Q: What does DFT (PBEsol) give for WNbSiN in Pmm2?
A: The bulk modulus is 252 GPa.

Q: What does DFT (PBEsol) give for SrPdSi in P6₃/mmc?
A: The formation energy is -0.67 eV/atom.

Task: estimate the MEAM (force field) result for B2 NiMn (+1.6% uniaxial strain along [110]).
Answer: lowest optical phonon at the zone centre (negative if imaginary) 292.4 cm⁻¹

Q: What does PET-MAD-S 1.6 (machine-learned potential) give for BeHg₃S₂Se₂ in Fmm2?
A: The bulk modulus is 57 GPa.

Task: estimate the DFT (PBEsol) result for IrIn₂ in I4/mcm (remark: without LO-TO splitting).
Answer: highest zone-center phonon frequency 202 cm-1

Task: estimate the r2SCAN meta-GGA result for LiKHgTe in F4̄3m.
Answer: mean electron effective mass 0.32 m_e

Q: What does r2SCAN meta-GGA give for Ga4In2PSb5 in P3m1 (+2.4% biaxial strain in the (11-20) plane)?
A: The lowest optical phonon at the zone centre (negative if imaginary) is 27.57 cm⁻¹.

Q: What does B3LYP+SOC give for Li2HgSiS2Se2 in C2 (remark: without LO-TO splitting)?
A: The highest zone-center phonon frequency is 499 cm-1.

Task: estimate the vdW-DF3-opt2 result for PdAg₃ in P6₃/mmc.
Answer: calculated band gap 0.00 eV

Q: What does OFR2 give for Ti₂Mo₂C₃ in C2/m (on the lattice of Ti2Cr2C3)?
A: The density of states within about 0.2 eV of the Fermi level is 0.372 states/eV per atom.

Task: estimate the DFT (PBEsol) result for Cs₂Ca₂Br₅Cl in Amm2.
Answer: mean electron effective mass 0.33 m_e

Task: estimate the DFT (PBEsol) result for Hf₂N₂Se in Immm (on the lattice of Hf2N2S).
Answer: mean distance to the nearest neighbour 2.217 Å and mean distance from the Se site to its 4 nearest neighbours 2.670 Å

Q: What does PET-OMat-S (machine-learned potential) give for ordered Cu₅Sn₀.₅Ge₀.₅ in C2/m (at 3 GPa) (remark: without LO-TO splitting)?
A: The highest zone-center phonon frequency is 241 cm-1.

Q: What does DFT (PBEsol) give for InGa2N3 in Imm2?
A: The calculated smallest direct gap is 0.690 eV.

Task: estimate the r2SCAN meta-GGA result for ordered InAs₀.₄Sb₀.₆ in R3̄m.
Answer: volume 26.1 Å³/atom

Task: estimate the PET-OMAD-S (machine-learned potential) result for MgHg₆Te₇ in R3m.
Answer: volume 34.5 Å³/atom

Q: What does HSE06 hybrid DFT give for Ag₂In₂SSe₃ in C2?
A: The formation energy is -0.55 eV/atom.

Task: estimate the DFT (PBEsol) result for cubic aluminium phosphide (+1% uniaxial strain along [110]).
Answer: volume 20.6 Å³/atom

Q: What does LAK give for W₂TiB₂ in P4/mbm?
A: The density of states within about 0.2 eV of the Fermi level is 0.198 states/eV per atom.

Task: estimate the MACE-MPA-0 (machine-learned potential) result for Pb₆SiO₈ in F4̄3m.
Answer: longitudinal speed of sound in a polycrystal 2.737 km/s, transverse speed of sound in a polycrystal 1.519 km/s and elastic Debye temperature 182.5 K

Q: What does MACE-MPA-0 (machine-learned potential) give for Sc3InO in Pm-3m?
A: The bulk modulus is 93 GPa.

Task: estimate the r2SCAN meta-GGA result for V3Nb3Pt2 in R32.
Answer: volume 15.5 Å³/atom

Q: What does DFT (PBEsol) give for CsKS in P4₂/mmc?
A: The formation energy is -1.05 eV/atom.

Task: estimate the HSE06 hybrid DFT result for MgHfAg4 in Cmmm (at 6 GPa).
Answer: lowest optical phonon at the zone centre (negative if imaginary) 32.03 cm⁻¹

Q: What does PET-MAD-S 1.6 (machine-learned potential) give for KRb₃Ag₄Se₄ in I4mm?
A: The shear modulus (Hill average) is 13.13 GPa, the Young's modulus (Hill average) is 33.99 GPa, the highest zone-centre vibration of the computed cell is 138.9 cm⁻¹, the energy of mixing from KAgSe and RbAgSe in the P4/nmm structure is 2.325 meV/atom, the Poisson's ratio (Hill average) is 0.294 and the longitudinal speed of sound in a polycrystal is 2.947 km/s.

Task: estimate the optB88-vdW result for Ca2AgGa in P4/mmm.
Answer: density of states within about 0.2 eV of the Fermi level 0.666 states/eV per atom

Task: estimate the LAK result for Ba2CrNbSO5 in I4mm (remark: not the ground state).
Answer: net magnetic moment 0.30 μB/atom

Q: What does DFT (PBEsol) give for Ta₂NbV₂N₅ in P3m1?
A: The bulk modulus is 348 GPa.

Q: What does HSE06 hybrid DFT give for ordered Cd₀.₅Hg₀.₅O in R3̄m?
A: The calculated band gap is 1.80 eV.

Task: estimate the DFT (PBEsol) result for Ca2Zn3O5 in R-3m.
Answer: calculated smallest direct gap 2.160 eV

Q: What does PBEsol+U+SOC give for BaMnWO₆ in P312 (+2% uniaxial strain along [11-20])?
A: The net magnetic moment is 0.33 μB/atom.

Q: What does AM05 give for Ga3N2As in P3m1 (+2% biaxial strain in the (10-10) plane)?
A: The density of states within about 0.4 eV of the Fermi level is 0.111 states/eV per atom.